Calculated properties

At the HSE06 level, YBiV₂O₈ (I-4m2) (remark: doubtful: it includes the strain energy of another functional's geometry) shows a formation energy referenced to the I41/amd phases of YVO₄ and BiVO₄ of 5.104 meV atom⁻¹.